| formula | space group | system | functional | remark | result |
|---|---|---|---|---|---|
| monoclinic HfO2 | P21/c | S on O's site next to Ta on Hf's site, in its lowest form at each charge | DD-r²SCAN | not checked against measurements | transition level above valence band (0/-1) 5.33 eV; pressure coefficient of the transition level's height above the valence band (0/-1) 20 meV/GPa; pressure coefficient of the transition level's depth below the conduction band (0/-1) -12 meV/GPa |
| dissociation of SiH3N(CH3)2* into SiH2N(CH3)2* and H* on the Si-terminated C54 TiSi2(111) surface precovered with 10.3 Cl atoms/nm² | - | 1.36 nm² surface supercell | harmonic transition-state theory on r²SCAN+rVV10//rev-vdW-DF2 | the same calculation in rev-vdW-DF2 missed its lab check on clean surfaces' barriers; the surface itself rearranges; the layer rearranges into a lower form than its reference; it may split as it lands; the layer has a lower arrangement that the search missed; counts from the reactant's rearranged layer; the top may be too high, as its layer is in a higher form than the reactant's; may include a further rebuilding of the surface; may be too fast, as any rise to the separated fragments isn't counted | log10 of the forward rate constant in s⁻¹ (200 °C) -3.5; log10 of the forward rate constant in s⁻¹ (300 °C) -0.7; log10 of the forward rate constant in s⁻¹ (400 °C) 1.3 |